Task: estimate the DFT code (r²SCAN) result for SnSe, doped with 10^18.52 cm⁻³ Ag and 10^18.4 cm⁻³ Pb, grown at 300 °C with anion share 1.
Answer: log₁₀ of the valence-band hole concentration in cm⁻³ 19.38, acceptor ionization energy E$_A$ 0.000865 eV, log₁₀ solid solubility (cm⁻³) 19.04 and thermodynamic supersaturation -0.0660 eV

Q: What does VASP (PBEsol) give for a crystal of WS$_2$ grown at anion share 0.65 and a temperature of 1100 °C, with niobium doping of 10^20.4 per cm³?
A: The log₁₀ of the valence-band hole concentration in cm⁻³ is 20.40, the acceptor ionization energy E$_A$ is 0.110 eV and the thermodynamic supersaturation is -0.327 eV.

Task: estimate the VASP (PBEsol with hybrid band edges) result for a crystal of CuBr grown at anion share 1 and a temperature of 300 °C, with lithium doping of 10^15 per cm³.
Answer: log₁₀ of the valence-band hole concentration in cm⁻³ 16.04, compensating charge density (log10 of the value in cm⁻³) 19.84 and thermodynamic supersaturation -0.801 eV

Q: What does our DFT code (r²SCAN) give for 4H-SiC, doped with 10^17.1 cm⁻³ Al and 10^16.2 cm⁻³ Ge, grown at 1300 °C with anion share 0.8?
A: The log₁₀ of the valence-band hole concentration in cm⁻³ is 16.81 and the thermodynamic supersaturation is -1.10 eV.

Q: What does HSE (33% exact exchange) defect energies in mass action give for a crystal of ZnTe grown at anion share 0.23 and a temperature of 1000 °C, with phosphorus doping of 10^19.23 per cm³?
A: The log₁₀ of the valence-band hole concentration in cm⁻³ is 19.22 and the thermodynamic supersaturation is -0.216 eV.

Task: estimate the VASP (PBEsol with hybrid band edges) result for 4H-SiC grown at T = 1700 °C with anion share 1 and doped with Al to 10^18.7 cm^-3.
Answer: log₁₀ of the valence-band hole concentration in cm⁻³ 16.39, compensating charge density (log10 of the value in cm⁻³) 14.65 and thermodynamic supersaturation -0.650 eV

Task: estimate the HSE (33% exact exchange) defect energies in mass action result for GaP, doped with 10^17 cm⁻³ Be, grown at 720 °C with anion share 0.3 and 10^−1 bar of hydrogen, annealed at 550 °C.
Answer: log₁₀ of the valence-band hole concentration in cm⁻³ 16.98 and thermodynamic supersaturation -0.617 eV

Task: estimate the DFT code (r²SCAN) result for GaSe, doped with 10^17.23 cm⁻³ Cd, grown at 700 °C with anion share 1.
Answer: log₁₀ of the valence-band hole concentration in cm⁻³ 16.91, acceptor ionization energy E$_A$ 0.124 eV, compensating charge density (log10 of the value in cm⁻³) 12.52 and thermodynamic supersaturation -0.0129 eV